Calculated properties

compound  system  method  remark  result
the aqueous cleavage of the Si-N bond of Si(NH2)F2-NH2 (a cluster model of silicon nitride) by HF with H3O⁺  3 further explicit waters, etchant at 1 mol/L, its parts already together, associative path  LC-ωPBE-D3(BJ)/SMD//B3LYP-D4  this method missed its lab check  free energy of the pre-reaction complex with respect to the isolated reactants at 25 °C 16.9 kJ mol⁻¹; relative free energy ΔG of the adduct IM1 at 25 °C (separated reactants taken as zero) -52.5 kJ mol⁻¹; Gibbs free energy change from the separated reactants to the second intermediate, an adduct, at 25 °C -55.7 kJ mol⁻¹; relative free energy ΔG of the adduct INT3 at 25 °C with the separated reactants as reference -84.6 kJ mol⁻¹; ΔG‡ for Si-O bond formation via TS3 measured from the separated reactants at 25 °C -76.9 kJ mol⁻¹; free energy ΔG of the fourth reaction intermediate referenced to infinitely separated reactants (adduct, 25 °C) -140.9 kJ mol⁻¹
S in place of one Ir atom 0.6 Å below the Si-terminated IrSi(011) surface  axes b < a < c, S relaxes off the site  rev-vdW-DF2  -  S height above the topmost atoms of the clean surface 0.89 Å; S displacement from the ideal lattice site 1.70 Å; distance from the sulfur atom to its nearest silicon neighbor 2.23 Å; distance from the sulfur atom to its nearest iridium neighbor 2.38 Å; Bader charge on S -0.74 e; maximum host-atom displacement 0.42 Å